Computed values

1. amorphous InGaZnO4 of low density (5.53 g/cm³), O atom (bonded to 3 In; 3.34 Å from the defect) at interstitial H (charge -1; as a hydroxyl; nearest metals Ga at 2.3 Å, Zn at 2.6 Å, In at 2.8 Å, In at 2.8 Å and Zn at 2.9 Å): LAK on r2SCAN geometries (remark: such values missed their lab check; a learned potential made the glass; it may ionize in a larger cell; metals trap two of the electrons, and in HSE06 such forms are almost never as stable as charge +1; includes a lasting rearrangement of the glass) ¹⁷O quadrupolar coupling constant C_Q 3.52 MHz